Calculations on PbHgF₆ [R-3] with r2SCAN yield a static k value of 9.0.
Calculations on Ca₄SbAsO [I4mm] with r2SCAN yield a static k value of 18.4.